rev-vdW-DF2 gives Mo-substituted Al3Ta(110) (Al-terminated, one Al → Mo, site depth 4.0 Å) a Mo height above the topmost atoms of the clean surface of -3.89 Å, an off-site relaxation distance of molybdenum of 0.07 Å, a nearest Mo–Ta separation of 2.70 Å, a nearest Mo–Al separation of 2.82 Å, a Mo Bader charge of -0.73 e and a maximum host-atom displacement of 0.07 Å.